Computed values

Crystal & Method & Remark & Migration energy of the Ni–vacancy pair on Cu sites [eV] \\
\hline
nickel diffusion in bulk face-centered cubic copper & RPBE & the same calculation in r2SCAN missed its lab check & 0.99 \\